Computed values

hybrid DFT (HSE06) gives RbLiCu2Br4 (space group I222, orthorhombic) (remark: without LO-TO splitting) a maximum zone-center phonon frequency (no LO-TO splitting) of 301 1/cm.

r2SCAN+D3(BJ) predicts that Zr2Sn2PtS10 (space group P-3m1) (at 0.5 GPa) has a volume change of -1.573 %.

SevenNet-l3i5+D3(BJ) (machine-learned potential) gives SbScS2Te (space group Cm) an E_form of -1.0 eV per atom.

PET-MAD-S 1.6 (machine-learned potential) gives Cs3RbCu2P2 (space group Pm, monoclinic) a shear modulus (VRH average) of 12.89 GPa, a Hill-averaged Young's modulus of 32.94 GPa, a ν_VRH of 0.278, a polycrystalline longitudinal sound velocity of 3.087 km/s, a S-wave velocity of the polycrystalline material of 1.713 km/s and a θD^el of 179.3 K.

AM05 gives KLi2F3 (space group Immm, orthorhombic) a calculated bandgap energy of 7.4 eV.

TASK gives BeAg2SiTe4 (space group I-4, tetragonal) a hole eff. mass (directional harmonic avg.) of 0.331 m_0.

DFT-PBEsol gives SnPbScI7 (space group Cm, monoclinic) (remark: doubtful) a hole eff. mass (directional harmonic avg.) of 1.162 m_0.

r2SCAN+rVV10 predicts that TiPb2O6 (space group P-31m, trigonal) has a CBM effective mass of 0.29 m_0.

r2SCAN0+SOC gives β-tellurium trioxide ((11-20)-plane biaxial strain: -4.5%, cell clamped out of plane) a calculated Eg^dir of 4.865 eV.

r2SCAN+rVV10 gives Ti4SSe7 (space group P3m1, trigonal) a V/N of 22 Å³/atom.

Experiment gives InCl (P213) a formation enthalpy of -44.5 kcal/mol (298 K). DFT (r2SCAN) predicts that InCl (space group Cmcm) (remark: doubtful: it includes the strain energy of another functional's geometry) has an E_form of -1.0 eV per atom.

r2SCAN-L predicts that Ru3InSi2 (space group P4/mmm, tetragonal) (remark: doubtful: it includes the strain energy of another functional's geometry) has an E_form of -0.4 eV per atom.

optB88-vdW gives AgBaAs (space group P-6m2, hexagonal) a compression modulus of 52 GPa.

DFT (r2SCAN) predicts that LaCo2Ge2 (space group I4/mmm, tetragonal) has a density of electronic states g(E) within roughly 0.2 eV on either side of the Fermi level of 0.703 states/eV per atom, an orientationally averaged unscreened plasma frequency of 3.832 eV, an unscreened plasma energy in the basal plane of 2.974 eV, an intraband plasma frequency ωp (E ∥ c) of 5.135 eV, a mean ρ0 × λ over crystal directions of 14.92 10⁻¹⁶ Ω m² and a basal-plane ρλ of 21.50 10⁻¹⁶ Ω m².

SevenNet-l3i5 (machine-learned potential) predicts that NbMoN (space group P4/nmm, tetragonal) has a C44 of 101.4 GPa, a ν_VRH of 0.334, a polycrystalline longitudinal sound velocity of 6.810 km/s, a S-wave velocity of the polycrystalline material of 3.398 km/s and a θD^el of 485.2 K.

DFT (r2SCAN) gives RbNaMg2As2 (space group P4mm, tetragonal) (with the lattice vectors of KNaMg2As2) an average distance from each atom to its closest neighbor of 2.884 Å and an average distance from the Rb site to its 13 nearest neighbors of 3.580 Å.

MACE-MPA-0 (machine-learned potential) gives SrCaN4 (space group C2, monoclinic) (uniaxially strained by -1% along [010]) (remark: without LO-TO splitting) a maximum zone-center phonon frequency (no LO-TO splitting) of 1480 1/cm.

r2SCAN+D4 predicts that Al2B3N5 (space group I-4m2, tetragonal) (at 8 GPa) has a frequency of the lowest Γ-point optical mode (negative values denote imaginary frequencies) of 219.8 1/cm, a mean high-frequency relative permittivity of 4.489, a long-wavelength index of refraction (isotropic average) of 2.119 and a signed birefringence (nε − nω) of -0.015.

PBE0+SOC predicts that Ga2Al5P4Sb3 (space group R3m, rhombohedral) ((11-20)-plane biaxial strain: +3%) has a V/N of 25 Å³/atom.

DFT (r2SCAN) gives Fe4Ni5 (space group I4/mmm, tetragonal) a magnetic moment of 1.7 μB per atom.

DFT (r2SCAN) predicts that LaSc2Ga2 (space group I4/mmm) has a cell length a of 4.440 Å, a c-axis lattice parameter of 12.28 Å, a D_calc of 5.052 g/cm3 and an average distance from each atom to its closest neighbor of 2.830 Å.

r2SCAN+D3(BJ) gives Hf2SiPTe2 (space group P-4m2) a density of electronic states g(E) within roughly 0.2 eV on either side of the Fermi level of 0.209 states/eV per atom.

DFT-PBEsol predicts that Ba2ScO3Cl (space group P4/nmm, tetragonal) (remark: without LO-TO splitting) has a maximum zone-center phonon frequency (no LO-TO splitting) of 613 1/cm.

DFT (r2SCAN) predicts that MgCdS2 (space group P-4m2, tetragonal) ((001)-plane biaxial strain: -1.2%) has a cell length a of 4.037 Å, a c-axis lattice parameter of 5.839 Å, a D_calc of 3.504 g/cm3, an average distance from each atom to its closest neighbor of 2.468 Å, a shortest bond length from Mg to its first coordination sphere of 2.444 Å and a maximum first-shell bond length around magnesium of 2.444 Å.

DFT-PBEsol predicts that Sc4Zn3AgSn4 (space group Imm2) (remark: without LO-TO splitting) has a maximum zone-center phonon frequency (no LO-TO splitting) of 232 1/cm.

DFT-PBEsol predicts that Ba3CaSe4 (space group Cmmm) (remark: doubtful) has a CBM effective mass of 0.40 m_0.

PBEsol+DMFT gives SrPdBi2O6 (space group R3, rhombohedral) a calculated bandgap energy of 1.7 eV.

PET-OMat-S (machine-learned potential) gives InAlPAs (space group P3m1, trigonal) (uniaxially strained by -4.5% along [1-100]) a V/N of 24 Å³/atom.

DFT-PBEsol gives Sc6Lu2InS3 (space group C2/m, monoclinic) a V/N of 21 Å³/atom.

DFT-PBEsol predicts that Cs4Cd2Se3S (space group Cm, monoclinic) has a mean high-frequency relative permittivity of 4.447 and a long-wavelength index of refraction (isotropic average) of 2.109.

DFT (r2SCAN) predicts that Y2CN2O2 (space group P-3m1, trigonal) ((0001)-plane biaxial strain: +3%) has a V/N of 14 Å³/atom.

rigid-ion Morse (force field) predicts that gadolinium pyrosilicate (Gd2Si2O7) (space group C2/m, monoclinic) ((100)-plane biaxial strain: +0.75%) (remark: without LO-TO splitting) has a maximum zone-center phonon frequency (no LO-TO splitting) of 975 1/cm.